Computed values

Q: What does RPBE give for trigonal Pd6S in P-31c (remark: −2.26 eV on another face)?
A: The relative adsorption energy Ead(O) − Ead(OOH) at the RPBE level is -2.85 eV.